Calculated properties

Formula; Space group; System; Theory; Calculated Eg [eV]; experiment
CaAu5Ge2; Immm; -; HSEsol; 0.00; -
Ti3MoGa2; P4/mmm; (110) surface, 6.8 Å film; HSEsol; 0.00; -
La8Ag2Al intermetallic; #12; (110) surface, 9.8 Å thick film; HSE06 hybrid DFT; 0.00; -
Fe4Pt3Ni intermetallic; #123; -; GGA-PBEsol; 0.00; -
cadmium diarsenide (CdAs2); #14; (001) surface, 8.2 Å thick film; HSE06 hybrid DFT; 1.05; bulk CdAs2 (I4122): band gap 1.0 eV (298 K)
PdAu2Cu2Zn2; -; (001) film, about 12 Å thick (on the ordered crystal's own axes), with In for the outermost Au; HSE06 hybrid DFT; 0.00; -
Ba3In2Bi4 intermetallic; -; (010) surface slab, ~7 Å thick, indexed on the ordered crystal's axes, outermost In replaced by Al; HSE06 hybrid DFT; 0.42; -
K2IrCl2Br4; #12; (001) surface, 5.8 Å thick film; TASK; 0.00; -
Fe2PtNi intermetallic; #119; (100) surface, 7.3 Å thick film; HSEsol; 0.00; -
Sc3BiSe4S2; #11; -; SCAN; 1.50; -
Rh4Pd intermetallic; -; (001) surface slab, approx. thickness: 14 Å, orientation: {110} (parent cubic basis), substitution: Pt for outermost Rh; HSE06 hybrid DFT; 0.00; -
Hf5Ru4Ni intermetallic; #123; (110) surface, 9.0 Å thick film; r²SCAN+rVV10; 0.00; -